DFT results

near-interfacial H_i defect in a heterostructure of a-Al$_{2}$O$_{3}$ on bixbyite In$_{2}$O$_{3}$(001), within amorphous Al$_{2}$O$_{3}$, 4.9 Å off interface 2, attached to 1 O in charge state q = +1, to 2 Al in charge state q = -1 by HSE06 (remark: one site in one model; a metastable level; its depth differs with its charge; this method missed its lab check; includes rebonding) => vertical level above valence band of bixbyite In2O3 (charge -1 to 0) 0.58 eV, relaxation energy after the vertical transition (charge -1 to 0) 1.75 eV, mass-weighted displacement ΔQ between the charge states (0/-1) 7.3 amu^½ Å